Task: estimate the r2SCAN result for Ca<sub>2</sub>Cu<sub>3</sub>Zn<sub>8</sub>Al<sub>6</sub> (P-1, triclinic).
Answer: density 5.33 g/cc, cohesive energy 2.86 eV atom⁻¹ and density of states at the Fermi level 0.199 per eV per atom

Task: estimate the r2SCAN result for SnBrF (Pnma, orthorhombic).
Answer: density 4.42 g/cc and cohesive energy 3.44 eV atom⁻¹

Task: estimate the r2SCAN result for Dy<sub>2</sub>RhAg (Fm-3m, cubic).
Answer: density 10.38 g/cc, energy above the convex hull of competing phases 26 meV/atom and density of states at the Fermi level 0.57 per eV per atom

Q: What does r2SCAN give for α-Hg<sub>2</sub>MoO<sub>4</sub>?
A: The density is 8.09 g/cc, the energy above the convex hull of competing phases is -27 meV/atom and the cohesive energy is 3.94 eV atom⁻¹.

Task: estimate the r2SCAN result for rock-salt RbF (Fm-3m).
Answer: density 3.88 g/cc and cohesive energy 3.68 eV atom⁻¹
In the lab, it shows a density of 3.844 g/cm³ (NaCl structure, 298 K, X-ray density, X-ray diffraction) and a cohesive energy of 3.55 eV per atom.

Q: What does r2SCAN give for HfO<sub>2</sub> (Pbca, orthorhombic)?
A: The density is 8.93 g/cc, the energy above the convex hull of competing phases is 44 meV/atom and the cohesive energy is 7.77 eV atom⁻¹.
In the lab, HfO2 (phase not stated) shows a cohesive energy of 7.815 eV per atom (heats of formation). In the lab, HfO2 (tetragonal, P42/nmc) shows a density of 10.01 g/cm³ (theoretical density).

Q: What does r²SCAN+U give for Cr2TiV2O10 (P21/m)?
A: The density is 4.08 g/cc and the energy above the convex hull of competing phases is 18 meV/atom.

Task: estimate the rev-vdW-DF2 result for Hg<sub>3</sub>S<sub>2</sub>O<sub>7</sub> (P1, triclinic).
Answer: density 5.92 g/cc and energy above the convex hull of competing phases 45 meV/atom

Task: estimate the r2SCAN result for Pa<sub>3</sub>Ru<sub>2</sub>RhSn<sub>3</sub> (P-62m, hexagonal).
Answer: density 11.91 g/cc, energy above the convex hull of competing phases 2 meV/atom, cohesive energy 5.84 eV atom⁻¹ and density of states at the Fermi level 0.88 per eV per atom

Task: estimate the r²SCAN+U+rVV10 result for TaVO5 (P21/c).
Answer: density 4.67 g/cc and energy above the convex hull of competing phases -12 meV/atom

Task: estimate the r2SCAN result for LiTa2N3 (P63/mcm).
Answer: density 11.29 g/cc, energy above the convex hull of competing phases -2 meV/atom, cohesive energy 6.66 eV atom⁻¹ and density of states at the Fermi level 0.17 per eV per atom

Task: estimate the r2SCAN result for AgCuB<sub>2</sub>Se<sub>4</sub> (P222<sub>1</sub>, orthorhombic).
Answer: density 5.86 g/cc, energy above the convex hull of competing phases 61 meV/atom and cohesive energy 3.80 eV atom⁻¹